Calculated properties

compound  symmetry  system  theory  calculated band gap [eV]  lab value
KLaHf2Se6  P4/mmm  constrained to the KLaRu2Se6 lattice  WC  0.00  -
WMoS4  -  atomically thin sheet, uniaxial Δa/a0 = +2% at fixed transverse dimensions, with a the shortest lattice vector  revPBE  1.66  -
Si3Ge5  P-43m  -  B3PW91  1.43  -
W2MoO9  Cmmm  -  HSE06@PBE  1.88  -
La3AgSiS7  P63  -2.25% [0001] uniaxial strain, lateral dimensions fixed  PBEsol  1.76  -
MgZn4SnO6  P3m1  -  r2SCAN  0.20  -
SnSiSSe3  -  sheet  r2SCAN  0.27  -
La3Ru8B6  Fmmm  -  BLYP  0.00  band gap = 0 eV (a metal, no gap)
WSeTe  P63mc  +2% [11-20] uniaxial strain  GW (G₀W₀@PBE)  0.96  -
CrSeTe  P3m1  strained +2.25% in shear between [0001] and [11-20]  optB88-vdW  0.00  -
KLaSn2O6  P4/mmm  -  PBE0@PBE  3.84  -
HgZn3Se4  P3m1  -  HSE06@PBE  0.98  -